r2SCAN meta-GGA predicts that RbBrF2 (P63/mmc) (+2% biaxial strain in the (0001) plane) has a strain energy Es of 1.220 meV per atom and a direction-averaged in-plane stress σip (positive for tension) of 0.360 GPa.

r²SCAN+rVV10 predicts that Ga2Al2BAs5 (R3m) (+0.5% biaxial strain in the (10-10) plane) has a strain energy Es of 0.567 meV per atom and a direction-averaged in-plane stress σip (positive for tension) of 0.864 GPa.

r²SCAN+D4 gives CdSiN2 (No. 122) (+2.4% biaxial strain in the (001) plane) a strain energy Es of 8.593 meV per atom and a direction-averaged in-plane stress σip (positive for tension) of 4.820 GPa.

r2SCAN meta-GGA predicts that tetragonal scheelite BiVO4 (No. 88) (-3% biaxial strain in the (110) plane) has a strain energy Es of 15.93 meV per atom and a direction-averaged in-plane stress σip (positive for tension) of -6.702 GPa.

DFT (PBEsol) gives α-cristobalite SiO2 (+2% uniaxial strain along [001]) a strain energy Es of 0.769 meV per atom and a uniaxial stress (tension positive) of 0.833 GPa.

DFT (PBEsol) gives BeZnSeTe (No. 25) (+3.6% uniaxial strain along [001]) a strain energy Es of 5.678 meV per atom and a uniaxial stress (tension positive) of 2.388 GPa.

PET-MAD-S 1.6 (machine-learned potential) predicts that Mg3BN3 (No. 123) (-3% biaxial strain in the (001) plane, other dimensions held) has a strain energy Es of 19.76 meV per atom and a direction-averaged in-plane stress σip (positive for tension) of -10.64 GPa.

r2SCAN meta-GGA predicts that beta-Si3N4 (P63/m) (+3.38% shear strain between [0001] and [1-100]) has a strain energy Es of 4.052 meV per atom and a shear stress of 3.692 GPa.

PET-OMat-S (machine-learned potential) gives MgGeN2 (R3m) (+3% biaxial strain in the (10-10) plane, other dimensions held) a strain energy Es of 19.37 meV per atom and a direction-averaged in-plane stress σip (positive for tension) of 7.862 GPa.

r²SCAN+D3(BJ)-ATM gives TiPt2S2Se4 (P3m1) (-1.5% biaxial strain in the (0001) plane) a strain energy Es of 4.773 meV per atom and a direction-averaged in-plane stress σip (positive for tension) of -2.481 GPa.

DFT (PBEsol) gives RbBrF6 (No. 166) (-1.5% biaxial strain in the (10-10) plane) a strain energy Es of 0.650 meV per atom and a direction-averaged in-plane stress σip (positive for tension) of -0.408 GPa.

optPBE-vdW gives CdZn3Se3Te (No. 156) (+0.75% uniaxial strain along [11-20]) a strain energy Es of 0.151 meV per atom and a uniaxial stress (tension positive) of 0.323 GPa.

DFT (PBEsol) gives antiperovskite Mg3NSb (-1.6% biaxial strain in the (001) plane) a strain energy Es of 4.686 meV per atom and a direction-averaged in-plane stress σip (positive for tension) of -2.933 GPa.

MACE-MPA-0 (machine-learned potential) predicts that Cu2SiS3 (Imm2) (-2.25% biaxial strain in the (010) plane) has a strain energy Es of 7.926 meV per atom and a direction-averaged in-plane stress σip (positive for tension) of -3.228 GPa.

rigid-ion Morse (force field) predicts that rock-salt SrO (+1% uniaxial strain along [110], other dimensions held) has a strain energy Es of 0.667 meV per atom and a uniaxial stress (tension positive) of 1.243 GPa.

DFT-LDA predicts that PbAt2 (No. 186) (+2.4% uniaxial strain along [11-20]) has a strain energy Es of 1.595 meV per atom and a uniaxial stress (tension positive) of 0.506 GPa.

r²SCAN+D3(BJ)-ATM predicts that Ba2Sn3O8 (C2/m) (-1.5% biaxial strain in the (001) plane) has a strain energy Es of 3.095 meV per atom and a direction-averaged in-plane stress σip (positive for tension) of -2.078 GPa.

r²SCAN+D4 gives Mg2C (No. 225) (+3% biaxial strain in the (001) plane) a strain energy Es of 20.86 meV per atom and a direction-averaged in-plane stress σip (positive for tension) of 7.916 GPa.

PET-OMat-S (machine-learned potential) predicts that MgZnS2 (No. 122) (+1% uniaxial strain along [110]) has a strain energy Es of 0.437 meV per atom and a uniaxial stress (tension positive) of 0.656 GPa.

r2SCAN meta-GGA gives Ag3NbS2TeSe (Cm) (-2% biaxial strain in the (001) plane) a strain energy Es of 4.418 meV per atom and a direction-averaged in-plane stress σip (positive for tension) of -1.259 GPa.

DFT (PBEsol) gives hafnon (HfSiO4) (+1% biaxial strain in the (100) plane) a strain energy Es of 3.592 meV per atom and a direction-averaged in-plane stress σip (positive for tension) of 5.240 GPa.

r2SCAN meta-GGA predicts that TaNbAsP (No. 7) (+1.5% biaxial strain in the (010) plane, other dimensions held) has a strain energy Es of 10.55 meV per atom and a direction-averaged in-plane stress σip (positive for tension) of 6.487 GPa.

DFT-LDA predicts that NaHS (No. 87) (-1.2% biaxial strain in the (001) plane) has a strain energy Es of 1.047 meV per atom and a direction-averaged in-plane stress σip (positive for tension) of -0.916 GPa.

PET-OMAD-S+D3(BJ) (machine-learned potential) gives Ba2La4SO7 (R3m) (+4.5% biaxial strain in the (0001) plane) a strain energy Es of 20.50 meV per atom and a direction-averaged in-plane stress σip (positive for tension) of 3.494 GPa.

PET-OMat-S (machine-learned potential) predicts that Si3Ge2Sn (No. 156) (-0.8% uniaxial strain along [0001]) has a strain energy Es of 0.655 meV per atom and a uniaxial stress (tension positive) of -1.064 GPa.

SevenNet-0 (machine-learned potential) gives ZnTiO3 (No. 2) (+2% biaxial strain in the (001) plane, other dimensions held) a strain energy Es of 6.020 meV per atom and a direction-averaged in-plane stress σip (positive for tension) of 3.205 GPa.

DFT (PBEsol) gives wurtzite-stannite Cu2CdSiSe4 (+1% uniaxial strain along [010]) a strain energy Es of 0.463 meV per atom and a uniaxial stress (tension positive) of 0.678 GPa.

MACE-MPA-0+D3(BJ) (machine-learned potential) predicts that LaYMo2N6 (No. 6) (+2.4% uniaxial strain along [001], other dimensions held) has a strain energy Es of 3.924 meV per atom and a uniaxial stress (tension positive) of 3.295 GPa.

PET-MAD-S 1.6 (machine-learned potential) gives ScAl5N6 (No. 115) (+1.6% biaxial strain in the (110) plane) a strain energy Es of 4.581 meV per atom and a direction-averaged in-plane stress σip (positive for tension) of 3.985 GPa.

r2SCAN meta-GGA predicts that Mg3ZnO4 (No. 12) (+0.8% biaxial strain in the (010) plane) has a strain energy Es of 1.401 meV per atom and a direction-averaged in-plane stress σip (positive for tension) of 3.100 GPa.

mBEEF predicts that LT-TiPtGe (+1.5% biaxial strain in the (110) plane) has a strain energy Es of 6.692 meV per atom and a direction-averaged in-plane stress σip (positive for tension) of 4.458 GPa.

PET-OMat-S (machine-learned potential) predicts that Ir6Zn3ZrAl2 (No. 71) (+1.5% biaxial strain in the (100) plane) has a strain energy Es of 7.148 meV per atom and a direction-averaged in-plane stress σip (positive for tension) of 5.060 GPa.